Calculated properties

clean (0001) facet of Ru, reaction Hf(NO3)4 → HfN4O12* (with its ring open) at a full inhibitor layer of acetic acid (bound by AcOH → C2H3O2* + ½ H2; 7.6 per nm²), 1.57 nm² surface unit cell, gas-phase pressure of 10 Pa by transition-state theory on optB88-vdW//r2SCAN+rVV10 (remark: not checked against measurements; a product has no bond to the surface, and might desorb; an inhibitor lifts off the surface, over an unknown barrier; includes a rearrangement of the surface; the adsorbed precursor is ionized, so this holds only at about one per cell; the inhibitors move aside, over an unknown barrier; with estimated vibrations) → log10 of the net rate per site in s⁻¹, ignoring competing reactions (150 °C) 4.0, log10 of the net rate per site in s⁻¹, ignoring competing reactions (250 °C) 3.4, log10 of the net rate per site in s⁻¹, ignoring competing reactions (350 °C) 2.6
methyl-terminated amorphous SiO2 with residual OH (2.8 Si-CH3 and 1.4 OH per nm²), a model of SiOCH, reaction O-H* + Ru(cymene)(chd) → O-Ru(cymene)(chd·H)* (Ru(cymene)(chd) = (1,3-cyclohexadiene)(p-cymene)ruthenium) at a full inhibitor layer of bis(dimethylamino)dimethylsilane (bound by SiMe2(NMe2)2 + H* → SiC4H12N* + C2H7N; 0.7 per nm²), 1.45 nm² surface unit cell, gas-phase pressure of 10 Pa by transition-state theory on ωB97M-V//r2SCAN+rVV10 (remark: not checked against measurements; from a constrained structure, not a true saddle; one patch of a glass that a learned potential made; the product can fall back, so it assumes a further step that takes 1 s; the slab may have a lower form; with estimated vibrations) → log10 of the net rate per site in s⁻¹, ignoring competing reactions (150 °C) -16.6, log10 of the net rate per site in s⁻¹, ignoring competing reactions (250 °C) -14.1, log10 of the net rate per site in s⁻¹, ignoring competing reactions (350 °C) -12.6
TiN(111), with a full layer of O in the places of the next N, and H on one O in three, carrying the product of Mo(CO)6 → Mo(CO)5* + CO, reaction Mo(CO)5* + H2 → Mo(CO)5(H2) (which leaves the surface), 0.93 nm² surface unit cell, gas-phase pressure of 10 Pa by transition-state theory on rev-vdW-DF2//r2SCAN+rVV10 (remark: not checked against measurements; a structure isn't fully relaxed; the precursor's own reaction is doubtful) → log10 of the net rate per site in s⁻¹, ignoring competing reactions (150 °C) -5.2, log10 of the net rate per site in s⁻¹, ignoring competing reactions (250 °C) -3.5, log10 of the net rate per site in s⁻¹, ignoring competing reactions (350 °C) -2.3, log10 of the net rate per site in s⁻¹, ignoring competing reactions (450 °C) -1.4
bare W(110), reaction AlMe2(OiPr) → AlC4H10O* + CH3* (AlMe2(OiPr) = isopropoxodimethylaluminium) at a full inhibitor layer of aniline (bound by aniline → C6H6N* + ½ H2; 2.0 per nm²), 1.48 nm² cell, gas at 10 Pa by transition-state theory on optB88-vdW//r2SCAN+rVV10 (remark: not checked against measurements; a higher saddle may lie on the way; the product can fall back, so it assumes a further step that takes 1 s; with estimated vibrations) → log10 of the net rate per site in s⁻¹, ignoring competing reactions (150 °C) 0.9, log10 of the net rate per site in s⁻¹, ignoring competing reactions (250 °C) -0.7, log10 of the net rate per site in s⁻¹, ignoring competing reactions (350 °C) -3.1
clean (111) facet of Cu, reaction [C5H7O2]* + HfCp(NMe2)3 → NMe2* + [C5H7O2]Hf(C5H5)(NMe2)2* (HfCp(NMe2)3 = (cyclopentadienyl)tris(dimethylamido)hafnium) at a full inhibitor layer of acetylacetone (enol) (bound by Hacac → C5H7O2* + ½ H2; 2.7 per nm²), less one molecule per cell,, 1.48 nm² surface unit cell, gas-phase pressure of 10 Pa by transition-state theory on optB88-vdW//r2SCAN+rVV10 (remark: not checked against measurements; a product has no bond to the surface, and might desorb; an unconfirmed saddle; the product can fall back, so it assumes a further step that takes 1 s; with estimated vibrations) → log10 of the net rate per site in s⁻¹, ignoring competing reactions (150 °C) -1.2, log10 of the net rate per site in s⁻¹, ignoring competing reactions (250 °C) -1.9, log10 of the net rate per site in s⁻¹, ignoring competing reactions (350 °C) -2.8
hydroxylated ZrO2(-111) in the monoclinic phase, with 4.5 bridging OH/nm², reaction O-H* + HfCl4 → O-HfCl3* + HCl, 1.33 nm² surface unit cell, gas-phase pressure of 10 Pa by transition-state theory on HSE06-D3(BJ)//r2SCAN+rVV10 (remark: r2SCAN+rVV10 missed its lab check on sticking probabilities; a higher saddle may lie on the way; an unconfirmed saddle; includes a rearrangement of the surface; the saddle covers only part of the step; the saddle may be that of another motion; with estimated vibrations) → log10 of the net rate per site in s⁻¹, ignoring competing reactions (150 °C) -1.8, log10 of the net rate per site in s⁻¹, ignoring competing reactions (250 °C) 1.5, log10 of the net rate per site in s⁻¹, ignoring competing reactions (350 °C) 3.6, log10 of the net rate per site in s⁻¹, ignoring competing reactions (450 °C) 4.0
hydroxylated m-HfO2(-111) (2.3 terminal OH/nm², 2.3 bridging OH/nm²), reaction OH* + aniline → NHPh* + H2O, 1.31 nm² surface unit cell, gas-phase pressure of 10 Pa by transition-state theory on r2SCAN+rVV10 (remark: this method missed its lab check on sticking probabilities; a lower path may exist; an unconfirmed saddle; with estimated vibrations) → log10 of the net rate per site in s⁻¹, ignoring competing reactions (150 °C) -4.3, log10 of the net rate per site in s⁻¹, ignoring competing reactions (250 °C) -0.4, log10 of the net rate per site in s⁻¹, ignoring competing reactions (350 °C) 1.3, log10 of the net rate per site in s⁻¹, ignoring competing reactions (450 °C) 1.5
amorphous Si3N4 with 4.3 NH2 and 4.3 NH per nm², reaction N-H* + Ru(tmm)(CO)3 → N-Ru(CO)3(tmm·H)* (Ru(tmm)(CO)3 = tricarbonyl(trimethylenemethane)ruthenium) at a full inhibitor layer of acetylacetone (enol) (bound by Hacac + NH2* → C5H7O2* + NH3; 3.4 per nm²), less one molecule per cell,, 1.16 nm² cell, gas at 10 Pa by transition-state theory on ωB97M-V//r2SCAN+rVV10 (remark: not checked against measurements; its edge-sharing tetrahedra may be unusually reactive; one patch of a glass that a learned potential made; other bonds change too; the product can fall back, so it assumes a further step that takes 1 s; the slab has a lower form; with estimated vibrations) → log10 of the net rate per site in s⁻¹, ignoring competing reactions (150 °C) -28.7, log10 of the net rate per site in s⁻¹, ignoring competing reactions (250 °C) -23.4, log10 of the net rate per site in s⁻¹, ignoring competing reactions (350 °C) -21.0